Simulation summary

Task: estimate the LAK ΔSCF on r2SCAN geometries result for a Zn atom (neighbours O at 2.00, 2.07, 2.09 and 2.15 Å; H at 1.66 Å; nearest metal Zn at 2.85 Å; 1.66 Å from the defect) at interstitial H (charge -1; as H on metal; nearest metals Zn at 1.7 Å, Zn at 1.7 Å, Ga at 2.5 Å, Zn at 3.0 Å and Ga at 3.2 Å) in non-crystalline In–Ga–Zn oxide with [In]:[Ga]:[Zn] = 1:1:2 (remark: not checked against measurements; a learned potential made the glass; usually not the lowest form at this charge; without the cell's charged background, about 0.2 eV higher per unit of positive charge).
Answer: core-level Zn 2p binding-energy shift (relative to its element's mean in the defect-free film) -0.09 eV

Q: What does HSE06 ΔSCF on r2SCAN geometries give for a Zn atom (with a share of the trapped electrons; neighbours O at 2.10, 2.12, 2.15 and 2.20 Å; nearest metal In at 2.86 Å; 2.15 Å from the defect) at an O vacancy holding one H (charge -1; as H on metal; the missing O was bonded to 1 In, 1 Ga and 1 Zn; nearest metals In at 1.9 Å, Ga at 2.1 Å, Zn at 2.1 Å, Ga at 2.8 Å and Ga at 3.2 Å) in a-InGaZnO4 (remark: not checked against measurements; a learned potential made the glass; it may ionize in a larger cell; metals trap two of the electrons, and in HSE06 such forms are almost never as stable as charge +1; without the cell's charged background, about 0.2 eV higher per unit of positive charge)?
A: The core-level Zn 2p binding-energy shift (relative to its element's mean in the defect-free film) is -0.35 eV.

Q: What does LAK ΔSCF on r2SCAN geometries give for a Zn atom (with a share of the trapped electrons; neighbours O at 1.96, 2.02 and 2.04 Å; nearest metal In at 2.63 Å; 2.3 Å from the defect) at interstitial H (charge -1; as a hydroxyl; nearest metals Zn at 2.3 Å, Zn at 2.3 Å, Zn at 2.5 Å, In at 2.7 Å and In at 3.1 Å) in amorphous In-Ga-Zn oxide (In:Ga:Zn = 4:2:3) (remark: not checked against measurements; a learned potential made the glass; it may ionize in a larger cell; metals trap two of the electrons, and in HSE06 such forms are almost never as stable as charge +1; without the cell's charged background, about 0.2 eV higher per unit of positive charge)?
A: The core-level Zn 2p binding-energy shift (relative to its element's mean in the defect-free film) is 0.01 eV.

Q: What does LAK ΔSCF on r2SCAN geometries give for a Zn atom (neighbours O at 1.92, 1.93 and 2.02 Å; H at 1.60 Å; nearest metal Zn at 2.64 Å; 1.6 Å from the defect) at an O vacancy holding two H (charge +2; as one H on metal and a hydroxyl; the missing O was bonded to 2 In and 2 Zn; nearest metals Zn at 1.8 Å, Zn at 2.3 Å, In at 2.5 Å, In at 2.6 Å and Zn at 2.8 Å) in indium zinc oxide (amorphous, 1 In per 3 Zn) (remark: not checked against measurements; a learned potential made the glass; without the cell's charged background, about 0.2 eV higher per unit of positive charge)?
A: The core-level Zn 2p binding-energy shift (relative to its element's mean in the defect-free film) is 0.27 eV.

Q: What does LAK ΔSCF on r2SCAN geometries give for a Zn atom (with a share of the trapped electrons; neighbours O at 1.90, 2.00 and 2.01 Å; nearest metal In at 2.60 Å; 2.64 Å from the defect) at interstitial H (charge -1; as a hydroxyl; nearest metals Zn at 2.4 Å, Ga at 2.4 Å, Zn at 2.6 Å, Ga at 2.9 Å and Zn at 3.2 Å) in non-crystalline In–Ga–Zn oxide with [In]:[Ga]:[Zn] = 1:3:6 (remark: not checked against measurements; a learned potential made the glass; it may ionize in a larger cell; metals trap two of the electrons, and in HSE06 such forms are almost never as stable as charge +1; without the cell's charged background, about 0.2 eV higher per unit of positive charge)?
A: The core-level Zn 2p binding-energy shift (relative to its element's mean in the defect-free film) is -0.39 eV.

Q: What does HSE06 ΔSCF on r2SCAN geometries give for a Zn atom (neighbours O at 1.95, 1.96 and 2.00 Å; H at 1.58 Å; nearest metal Zn at 2.81 Å; 1.58 Å from the defect) at an O vacancy holding one H (charge -1; as H on metal; the missing O was bonded to 4 Zn; nearest metals Zn at 1.5 Å, Zn at 1.7 Å, In at 2.1 Å, Zn at 2.7 Å and Zn at 3.3 Å) in non-crystalline In–Ga–Zn oxide with [In]:[Ga]:[Zn] = 1:1:4 (remark: not checked against measurements; a learned potential made the glass; it may ionize in a larger cell; metals trap two of the electrons, and in HSE06 such forms are almost never as stable as charge +1; without the cell's charged background, about 0.2 eV higher per unit of positive charge)?
A: The core-level Zn 2p binding-energy shift (relative to its element's mean in the defect-free film) is -0.14 eV.

Q: What does HSE06 ΔSCF on r2SCAN geometries give for a Zn atom (neighbours O at 1.92, 2.00, 2.10, 2.14 and 2.21 Å; nearest metal Ga at 2.97 Å) in amorphous In-Ga-Zn oxide (In:Ga:Zn = 3:1:2) (defect-free, quenched sample 1) (remark: not checked against measurements; a learned potential made the glass)?
A: The core-level Zn 2p binding-energy shift (relative to its element's mean in the defect-free film) is -0.39 eV.

Task: estimate the PBEsol ΔSCF on HSE06 geometries result for a Zn atom (bonded to 4 O at 1.96 to 2.04 Å; 1.9 Å from the defect's centre; 1.2 Å into the amorphous HfO2 from the interface) at an O vacancy with added 2 F (charge +2; 0.9 Å into the amorphous HfO2 from the interface) in a stack of amorphous HfO2 on amorphous InGaZnO4 (remark: atoms' shifts narrowly missed their lab check; one small model of the interface; includes a wider rearrangement of the stack; atoms move off their sites; the band offset between the layers probably has the wrong sign).
Answer: core-level Zn 2p binding-energy shift (relative to the mean line inside the amorphous InGaZnO4 without the defect) 0.17 eV, initial-state part of the Zn 2p shift (relative to the mean line inside the amorphous InGaZnO4 without the defect) 0.20 eV and final-state (screening) part of the Zn 2p shift (relative to the mean line inside the amorphous InGaZnO4 without the defect) -0.03 eV

Q: What does r2SCAN ΔSCF give for a Zn atom (neighbours O at 1.82, 1.84 and 2.23 Å; nearest metal Zn at 3.05 Å; 2.23 Å from the defect) at an O vacancy (charge +2; the missing O was bonded to 1 Ga and 3 Zn; nearest metals Ga at 2.1 Å, Zn at 2.2 Å, Zn at 2.4 Å, Zn at 3.1 Å and Zn at 3.1 Å) in gallium zinc oxide (amorphous, 1 Ga per 2 Zn) (remark: not checked against measurements; a learned potential made the glass; without the cell's charged background, about 0.2 eV higher per unit of positive charge)?
A: The core-level Zn 2p binding-energy shift (relative to its element's mean in the defect-free film) is 1.09 eV.

Task: estimate the HSE06 ΔSCF on r2SCAN geometries result for a Zn atom (with a share of the trapped electrons; neighbours O at 1.88, 2.04 and 2.25 Å; nearest metal In at 2.86 Å; 1.59 Å from the defect) at an O vacancy (charge 0; the missing O was bonded to 2 In and 2 Zn; nearest metals Zn at 1.6 Å, In at 1.9 Å, In at 2.2 Å, Zn at 2.4 Å and In at 3.5 Å) in non-crystalline In–Ga–Zn oxide with [In]:[Ga]:[Zn] = 2:1:1 (remark: not checked against measurements; a learned potential made the glass).
Answer: core-level Zn 2p binding-energy shift (relative to its element's mean in the defect-free film) 0.46 eV

Q: What does r2SCAN ΔSCF give for a Zn–vacancy defect pair (Zn_{Al}–v_{O}) in alpha-alumina (charge -1, atom: Zn with 4 O at 2.03 to 2.35 Å and 2 Al at 2.58 to 2.61 Å, part of the defect) (remark: such values missed their lab check, which had only other elements)?
A: The core-level Zn 2p binding-energy shift (relative to Zn on Al's site at charge -1) is 0.34 eV, the initial-state part of the Zn 2p shift (relative to Zn on Al's site at charge -1) is 1.18 eV and the final-state (screening) part of the Zn 2p shift (relative to Zn on Al's site at charge -1) is -0.84 eV.

Q: What does HSE06 ΔSCF on r2SCAN geometries give for a Zn atom (neighbours O at 1.98, 2.02 and 2.08 Å; H at 1.59 Å; nearest metal Ga at 2.78 Å; 1.59 Å from the defect) at an O vacancy holding two H (charge 0; as two H on metals; the missing O was bonded to 2 In, 1 Ga and 1 Zn; nearest metals Zn at 1.9 Å, In at 2.2 Å, Ga at 2.3 Å, In at 2.6 Å and Zn at 3.1 Å) in non-crystalline In–Ga–Zn oxide with [In]:[Ga]:[Zn] = 2:1:2 (remark: not checked against measurements; a learned potential made the glass; includes a lasting rearrangement of the glass)?
A: The core-level Zn 2p binding-energy shift (relative to its element's mean in the defect-free film) is 0.70 eV.

Q: What does r2SCAN ΔSCF give for a substitutional Br impurity at the O site in ZnO (zinc oxide) (charge +1, atom: Zn with 3 O at 1.92 to 1.93 Å and 1 Br at 2.46 Å, 2.5 Å from the defect) (remark: such values missed their lab check, which had only other elements)?
A: The core-level Zn 2p binding-energy shift (relative to the perfect crystal) is 0.95 eV, the initial-state part of the Zn 2p shift (relative to the perfect crystal) is 1.19 eV and the final-state (screening) part of the Zn 2p shift (relative to the perfect crystal) is -0.24 eV.

Task: estimate the HSE06 ΔSCF on r2SCAN geometries result for a Zn atom (neighbours O at 2.01, 2.02, 2.07, 2.13 and 2.25 Å; nearest metal Zn at 2.68 Å) in non-crystalline In–Ga–Zn oxide with [In]:[Ga]:[Zn] = 1:3:2 (pristine structure from quench run 4) (remark: not checked against measurements; a learned potential made the glass).
Answer: core-level Zn 2p binding-energy shift (relative to its element's mean in the defect-free film) -0.20 eV